Computed values

formula	symmetry	system	theory	remark	result
ZrWTi2Ge4	I-4m2	-	PBEsol	doubtful	intrinsic resistivity at 300 K 164.7 μΩ cm
rutile-type osmium(IV) oxide	-	under 5 GPa	PBE	-	N(E) within ~0.2 eV of E$_F$ 0.476 states/eV per atom
β-cristobalite silicon dioxide	I-42d	under 8 GPa	PBEsol	-	volume change -23.71 %
tetragonal GaAlSb$_2$	P-4m2	-	PBE	-	effective mass of electrons 0.03 m₀
gamma-VH2	Fm-3m	-0.5% biaxial strain in the (001) plane	PBEsol	-	ρλ figure of merit for basal-plane transport 7.134 10⁻¹⁶ Ω m²; ρ$_0$ × λ (∥ c) 6.834 10⁻¹⁶ Ω m²; E(ε) − E(0) 0.311 meV atom⁻¹; mean in-plane stress σ$_∥$ (positive = tensile) -1.706 GPa
hexagonal YZnSn	P6$_3$/mmc	-	PBEsol	-	ρ$_0$ × λ (∥ c) 12.73 10⁻¹⁶ Ω m²
TiGe	P63/mmc	-	PBEsol	-	N(E) within ~0.2 eV of E$_F$ 0.285 states/eV per atom
hexagonal LaCu$_2$	P6/mmm	-	PBEsol	-	elastic constant C$_{13}$ 55.90 GPa; elastic constant C$_{33}$ 81.85 GPa; elastic constant C$_{44}$ 23.90 GPa; orientationally averaged unscreened plasma frequency 5.243 eV; Drude plasma frequency for light polarized in the basal plane 5.658 eV; intraband plasma frequency ω$_p$ (E ∥ c) 4.295 eV
tetragonal SnSi$_3$	P-4m2	-0.75% (001) biaxial strain	PBEsol	-	V/N 23.0 Å3/atom
trigonal AlBNP	P3m1	-	PET-MAD-S 1.6+D3(BJ) (machine-learned potential)	without LO-TO splitting	ω$_{max}$(Γ) 810 1/cm
trigonal SrGaSnH	P3m1	-	HSE06@PBE	-	calculated energy gap 0.91 eV
antifluorite potassium chloroplatinate	-	-	PBEsol	-	G$_{Hill}$ 8.35 GPa; polycrystalline Young's modulus (Hill) 21.32 GPa; elastic constant C$_{11}$ 24.66 GPa; elastic constant C$_{12}$ 11.52 GPa; elastic constant C$_{44}$ 9.81 GPa